compound & case & functional & remark & r_min(Pd–O), charge state q = +2 [angstrom] & off-centre displacement of the Pd atom at charge +2 [angstrom] & r_min(Pd–O), charge state q = 0 [angstrom] & off-centre displacement of the Pd atom at charge 0 [angstrom] & r_min(Pd–O), charge state q = -1 [angstrom] & off-centre displacement of the Pd atom at charge -1 [angstrom] \\
\hline
zircon-type ZrSiO4 & Pd at the Zr position (Pd(Zr)) & DD-RSH-CAM & this charge state isn't settled & 1.88 & 0.48 & 1.91 & 0.49 & 2.01 & 0.40 \\